First-principles data

Crystal & Symmetry & Functional & Total (electronic + ionic) dielectric constant & measured \\
\hline
rock-salt CaS & Fm-3m & HSE06 & 10.7 & static permittivity 9.3 \\